Computed values

formula; symmetry; theory; result
Ni₁₂Ti₃Zr; P-3m1, #164; r2SCAN; ΔEf -0.45 eV atom⁻¹
Zn₁₃La; Fm-3c, #226; r2SCAN; total magnetic moment per atom 0.00 μB per atom
Ca₂BaBr₆; Pbcn, #60; HSE06; calculated smallest direct gap 5.76 eV
PtAl2I2; P-3m1; r2SCAN+rVV10; "volumetric mass density 5.69 g cm⁻³; cohesive energy (E_coh) 3.87 eV atom⁻¹; density of states at the Fermi energy 0.179 per eV per atom"
BaPdSi2O6; I4/mmm; HSE06; calculated smallest direct gap 3.55 eV
SnCaNaK; F-43m, #216; r2SCAN; ΔEf -0.36 eV atom⁻¹
AgTl₂SbSe₄; R3m, #160; r2SCAN+rVV10; total magnetic moment per atom 0.00 μB per atom
RuCaSi; P4/nmm, #129; r2SCAN; B0 73 GPa